Computed values

According to DD-RSH-CAM, a K-for-Al substitution in B3 aluminum antimonide (remark: not converged with the cell's size; spin-orbit coupling matters here, and is left out) has a charge-state transition level (0/-1) referenced to the VBM of 0.57 eV and a charge-state transition level (0/-1) under the CBM of 1.22 eV.
At the DD-r2SCAN level, Ca on Hf's site next to interstitial Cu in monoclinic HfO2 (P21/c) (in its lowest form at each charge) (remark: not checked against measurements) shows a charge-state transition level (0/-1) referenced to the VBM of 3.71 eV, a dε(0/-1)/dP, referenced to the VBM of 10 meV/GPa and a pressure coefficient of EC − ε(0/-1) of -2 meV/GPa.
According to DD-r2SCAN, the P-P pair (P_Si–P_C) in 4H-silicon carbide (on a hexagonal C lattice site and a quasi-cubic Si lattice site, total spin moment 1 μB in the +1 charge state and 0 μB in the 0 charge state) (remark: one charge is never the lowest (negative U)) has a charge-state transition level (+1/0) referenced to the VBM of 2.64 eV and a charge-state transition level (+1/0) under the CBM of 0.86 eV.
According to r2SCAN with HSE06 band edges, a Cr-for-Zn substitution in cubic ordered ZnSe0.25S0.75 (P-43m) (ordered alloy) (remark: less sure for a partly filled d or f shell; a charge may not be stable; the host's gap may be too narrow; this method missed its lab check) has a charge-state transition level (+2/+1) referenced to the VBM of 0.23 eV and a charge-state transition level (+2/+1) under the CBM of 2.81 eV.
According to G0W0@r2SCAN + r2SCAN relaxation energies, a Re-for-Hf substitution in ordered Hf0.5Zr0.5O2 (P2_1) (ordered alloy) (remark: spin-orbit coupling matters here, and is left out; less sure for a partly filled d or f shell; the host's gap may be too narrow; not converged with the cell's size; not checked against measurements) has a charge-state transition level (+3/+2) referenced to the VBM of 1.57 eV.
According to r2SCAN with HSE06 band edges, the Pt interstitial in low quartz (silica) (remark: a lower state may be missing; spin-orbit coupling matters here, and is left out; less sure for a partly filled d or f shell; an unsure finite-size correction; the host's gap may be too narrow) has a charge-state transition level (+2/+1) referenced to the VBM of 1.87 eV.
According to HSE06 on r2SCAN geometries, amorphous Si3N4 with one added Au atom (mean of per-cell minimum-energy sites) (remark: not checked against measurements; a learned potential made the glass; the guest binds to a flaw of the glass in some cells; charge or spin leaves the guest in some cells) has a charge-state transition level (+2/+1) referenced to the VBM of 0.22 eV.
According to r2SCAN with HSE06 band edges + a polaron self-interaction correction, a Ca-for-Al substitution in rhombohedral aluminum fluoride (remark: the host's gap may be too narrow; this method missed its lab check) has a charge-state transition level (0/-1) referenced to the VBM of 3.06 eV and a charge-state transition level (0/-1) under the CBM of 7.46 eV.
According to r2SCAN, an interstitial La solute atom in hydrogenated amorphous silicon carbonitride SiCN:H (21% H) (mean of per-cell minimum-energy sites) (remark: not checked against measurements; the glass is a bond-switching model; the guest binds to a flaw of the glass in some cells) has a charge-state transition level (+1/0) referenced to the VBM of 2.20 eV.
According to dielectric-dependent range-separated hybrid r2SCAN, Mo adatom on a freestanding MoSi2N4 monolayer (remark: such values missed their lab check) has a charge-state transition level (+1/0) referenced to the VBM of 1.33 eV, a charge-state transition level (+1/0) under the CBM of 1.52 eV and a (+1/0) charge transition level relative to the vacuum level of -4.70 eV.
At the HISS level, the O-N pair (O_i–N_Si) in diamond cubic silicon (spin-polarized, total moment 1 μB at charge state 0 and 0 μB at charge state -1) (remark: this method missed its lab check) shows a charge-state transition level (0/-1) referenced to the VBM of 1.27 eV and a charge-state transition level (0/-1) under the CBM of 0.15 eV.
According to HSE06, 1T-PtS2 (monolayer, free-standing), defect: In adatom (remark: depends on the cell's size; such values missed their lab check) has a charge-state transition level (0/-1) referenced to the VBM of 2.76 eV, a charge-state transition level (0/-1) under the CBM of -0.07 eV and a (0/-1) charge transition level relative to the vacuum level of -4.25 eV.
At the PBEsol on r2SCAN geometries level, amorphous GeS2 with one added Co atom (mean of per-cell minimum-energy sites) (remark: not checked against measurements; a learned potential made the glass; the guest binds to a flaw of the glass in some cells; charge or spin leaves the guest in some cells; inside a band) shows a charge-state transition level (+2/+1) referenced to the VBM of -0.39 eV.
According to r2SCAN, the vacancy-N pair (V_Ga–N_O) in β-gallium oxide (C2/m) (with the Ga site 4-coordinated by O (⟨d⟩ = 1.84 Å) and the O site 3-coordinated by Ga (⟨d⟩ = 1.87 Å), net spin moment 1 μ_B at q = -1, 0 μ_B at q = -2, q = -2 metastable) (remark: one charge is never the lowest (negative U); this method missed its lab check) has a charge-state transition level (-1/-2) referenced to the VBM of 2.96 eV and a charge-state transition level (-1/-2) under the CBM of 0.06 eV.
At the HSE06 level, Ga on the Sb site in gallium antimonide-I (spin-polarized, total moment 0 μB at charge state 0 and 1 μB at charge state -1) (remark: the spin is unsure; depends on the cell's size) shows a charge-state transition level (0/-1) referenced to the VBM of 0.09 eV and a charge-state transition level (0/-1) under the CBM of 0.67 eV.
At the r2SCAN+rVV10 with HSE06 band edges level, Ru on Mg's site in Mg3CdTe4 (P-43m) (an ordered alloy) (remark: spin-orbit coupling matters here, and is left out; less sure for a partly filled d or f shell; the host's gap may be too narrow) shows a charge-state transition level (+2/+1) referenced to the VBM of 0.51 eV, a charge-state transition level (+2/+1) under the CBM of 2.24 eV, a charge-state transition level (+1/0) referenced to the VBM of 0.98 eV, a charge-state transition level (+1/0) under the CBM of 1.77 eV, a charge-state transition level (0/-1) referenced to the VBM of 1.80 eV and a charge-state transition level (0/-1) under the CBM of 0.95 eV.
According to r2SCAN with HSE06 band edges, the Mn interstitial in magnesium aluminate spinel (remark: a lower state may be missing; less sure for a partly filled d or f shell; the host's gap may be too narrow) has a charge-state transition level (+2/+1) referenced to the VBM of 5.51 eV, a charge-state transition level (+2/+1) under the CBM of 1.67 eV, a charge-state transition level (+1/0) referenced to the VBM of 6.33 eV and a charge-state transition level (+1/0) under the CBM of 0.85 eV.
According to HSE06, a Cd-for-Ti substitution in cubic strontium titanate (remark: the host's gap is unsure) has a charge-state transition level (+1/0) referenced to the VBM of 0.34 eV, a charge-state transition level (+1/0) under the CBM of 2.99 eV, a charge-state transition level (0/-2) referenced to the VBM of 0.81 eV and a charge-state transition level (0/-2) under the CBM of 2.52 eV.
At the HISS level, a Ni-for-La substitution in hexagonal lanthanum oxide (P-3m1) (spin-polarized, total moment 4 μB at charge state +1 and 3 μB at charge state 0) (remark: the same atoms are lower as another defect; the host itself traps this carrier about as well; this method missed its lab check) shows a charge-state transition level (+1/0) referenced to the VBM of 1.26 eV and a charge-state transition level (+1/0) under the CBM of 4.64 eV.
At the HSE06 level, Cr on Al's site in InAl3As4 (P-43m) (an ordered alloy) (remark: less sure for a partly filled d or f shell; a charge may not be stable; this method missed its lab check) shows a charge-state transition level (+1/0) referenced to the VBM of 0.08 eV, a charge-state transition level (+1/0) under the CBM of 2.07 eV, a charge-state transition level (-1/-2) referenced to the VBM of 2.01 eV and a charge-state transition level (-1/-2) under the CBM of 0.14 eV.
At the r2SCAN level, amorphous gallium zinc oxide (Ga:Zn = 1:2 in atomic ratio) with interstitial oxygen (site hosting a peroxide anion at net defect charge 0, cation–O distances 1.86 Å (Ga) and 2.09 Å (Zn) for one atom, 1.91 and 2.12 Å (both Zn) for the other) (remark: a learned potential made the glass; not checked against measurements, and a related check on crystals missed; one site in one model) shows a charge-state transition level (0/-2) referenced to the VBM of 0.38 eV.
At the HSE06 level, the H-N pair (H_i–N_As) in zinc-blende gallium arsenide (total magnetic moment 1 μB for q = 0 and 0 μB for q = -1, metastable configuration at q = 0) shows a charge-state transition level (0/-1) referenced to the VBM of 0.76 eV and a charge-state transition level (0/-1) under the CBM of 0.59 eV.
According to HSE06, a Pt-for-Zr substitution in monoclinic zirconia (total magnetic moment 1 μB for q = -3 and 0 μB for q = -4, metastable configuration at q = -4) (remark: one charge is never the lowest (negative U); it has rearranged away from the named sites) has a charge-state transition level (-3/-4) referenced to the VBM of 4.56 eV and a charge-state transition level (-3/-4) under the CBM of 0.73 eV.
According to DD-RSH-CAM, a Ru-for-C substitution in orthorhombic Si2CN4 (silicon carbodiimide nitride) (Aea2) (remark: less sure for a partly filled d or f shell) has a charge-state transition level (+1/0) referenced to the VBM of 2.62 eV, a charge-state transition level (+1/0) under the CBM of 4.84 eV, a charge-state transition level (0/-1) referenced to the VBM of 4.15 eV and a charge-state transition level (0/-1) under the CBM of 3.31 eV.
According to HSE06, the vacancy-Al pair (V_O–Al_Y) in cubic yttrium oxide (Ia-3) (energetically preferred configuration in each charge state) (remark: its two charges lie on unlike sites or axes; not checked against measurements) has a charge-state transition level (+2/+1) referenced to the VBM of 3.53 eV, a dε(+2/+1)/dP, referenced to the VBM of -13 meV/GPa and a pressure coefficient of EC − ε(+2/+1) of 42 meV/GPa.
At the r2SCAN level, the N-Li pair (N_O–Li_Zn) in monoclinic InGaZnO4 (IGZO) (P2/m) (ordered-cation cell, O site, neighbours 2 Ga + 2 Zn, d_avg = 1.99 Å, M = 1 μB (q = +3), M = 2 μB (q = +2), metastable at q = +2) (remark: one charge is never the lowest (negative U); this method missed its lab check) shows a charge-state transition level (+3/+2) referenced to the VBM of 1.43 eV and a charge-state transition level (+3/+2) under the CBM of 0.36 eV.
According to HISS, N on the B site in h-boron nitride (P6_3/mmc) (spin-polarized, total moment 0 μB at charge state 0 and 1 μB at charge state -1) (remark: the same atoms are lower as another defect; this method missed its lab check) has a charge-state transition level (0/-1) referenced to the VBM of 5.78 eV and a charge-state transition level (0/-1) under the CBM of 0.48 eV.
At the r2SCAN+rVV10 with HSE06 band edges level, a Pd-for-Mo substitution in rhombohedral molybdenum disulfide (remark: less sure for a partly filled d or f shell; a lower state may be missing) shows a charge-state transition level (0/-1) referenced to the VBM of 0.65 eV and a charge-state transition level (0/-1) under the CBM of 0.78 eV.
At the r2SCAN level, C on O's site in rutile SnO2 (P42/mnm) (net spin 1 μB at charge +5 and 0 μB at charge +4, in a metastable form at charge +5) (remark: it has rearranged away from the named sites; one charge is never the lowest (negative U); the same atoms are lower as another defect; an unsure charge correction; one charge would lose its carrier to a band; this method missed its lab check) shows a charge-state transition level (+5/+4) referenced to the VBM of -0.18 eV and a charge-state transition level (+5/+4) under the CBM of 1.96 eV.
According to r2SCAN, Mn on Al's site in zinc-blende AlAs (F-43m) (in its lowest form at each charge) (remark: not checked against measurements) has a charge-state transition level (0/-1) referenced to the VBM of 0.38 eV, a dε(0/-1)/dP, referenced to the VBM of 15 meV/GPa and a pressure coefficient of EC − ε(0/-1) of -35 meV/GPa.
At the PBEsol on r2SCAN geometries level, an interstitial Ca solute atom in hydrogenated amorphous silicon carbonitride SiCN:H (21% H) (mean of per-cell minimum-energy sites) (remark: not checked against measurements; the glass is a bond-switching model; the guest binds to a flaw of the glass in some cells; this method may prefer other sites; a charge between them is left out, as it didn't stay on the guest) shows a charge-state transition level (+2/0) referenced to the VBM of 0.72 eV.
At the HSE06 level, W_Hf paired with an adjacent V_S in unsupported monolayer 1T-HfS2 (remark: an unsure charge correction; a charge is only barely stable; such values missed their lab check) shows a charge-state transition level (-1/-2) referenced to the VBM of 2.70 eV, a charge-state transition level (-1/-2) under the CBM of -0.52 eV and a (-1/-2) charge transition level relative to the vacuum level of -4.36 eV.